{"compound": "tetragonal Ba3O5Sn", "space_group": "I4/mcm", "method": "r²SCAN", "atomic volume [Å³ per atom]": 18.5}